Simulation summary

Crystal	Space group	System	Method	Remark	Result
h-boron nitride	-	carbon incorporated on the boron sublattice (C_B)	HSE06	-	nearest-neighbour C–N distance, charge state +1 1.36 Å; displacement of C from the lattice site in charge state +1 0.00 Å; nearest-neighbour C–N distance, charge state 0 1.40 Å; displacement of C from the lattice site in charge state 0 0.01 Å; nearest-neighbour C–N distance, charge state -1 1.48 Å; displacement of C from the lattice site in charge state -1 0.47 Å
Al7InN8	Cm, No. 8	carbon incorporated on the nitrogen sublattice (C_N), chemically ordered alloy, 2a site, 4 Al neighbors, mean bond length 1.92 Å	r2SCAN	this charge state isn't settled	nearest-neighbour C–N distance, charge state +4 1.27 Å; displacement of C from the lattice site in charge state +4 0.16 Å; nearest-neighbour C–Al distance, charge state +1 2.00 Å; displacement of C from the lattice site in charge state +1 0.08 Å; nearest-neighbour C–Al distance, charge state 0 1.97 Å; displacement of C from the lattice site in charge state 0 0.07 Å